DFT results

## gaseous Ir(iPr-amd)(CO), name: carbonyl(N,N'-diisopropylacetamidinato)iridium
ωB97X-D3(BJ) results
shortest centre–ligand Ir–N bond distance: 1.980 angstrom
maximum Ir–N distance (central atom to ligand): 2.106 angstrom
distance from the iridium centre to a ligand carbon atom: 1.826 angstrom
minimum bond angle θ(C–Ir–N): 102 degrees
widest C–Ir–N angle: 166 degrees
N–Ir–N angle: 64 degrees

## gaseous Ir(iPr-amd)(CO)⁺, doublet, cation of: carbonyl(N,N'-diisopropylacetamidinato)iridium
ωB97X-D3(BJ) results
shortest centre–ligand Ir–N bond distance: 1.878 angstrom
maximum Ir–N distance (central atom to ligand): 2.066 angstrom
distance from the iridium centre to a ligand carbon atom: 1.894 angstrom
minimum bond angle θ(C–Ir–N): 103 degrees
widest C–Ir–N angle: 169 degrees
N–Ir–N angle: 65 degrees

## gaseous Ir(Me-amd)(CO), name: carbonyl(N,N'-dimethylacetamidinato)iridium
ωB97X-D3(BJ) results
shortest centre–ligand Ir–N bond distance: 1.970 angstrom
maximum Ir–N distance (central atom to ligand): 2.112 angstrom
distance from the iridium centre to a ligand carbon atom: 1.827 angstrom
minimum bond angle θ(C–Ir–N): 100 degrees
widest C–Ir–N angle: 164 degrees
N–Ir–N angle: 64 degrees